First-principles data

With r2SCAN, we obtain for MnAu4 in C2/m, No. 12 (remark: not the ground state) a density of states within about 0.4 eV of the Fermi level of 0.319 states/eV per atom, a highest zone-centre vibration of the computed cell of 163.0 cm⁻¹ and a largest spin moment on one atom of 4.403 μB. In the lab, MnAu4 (I4/m) shows an ordered moment of 4.15 μB (for Mn). Calculations on LaNi2P2 in I4/mmm, No. 139 with HSEsol yield a density of states within about 0.4 eV of the Fermi level of 0.272 states/eV per atom.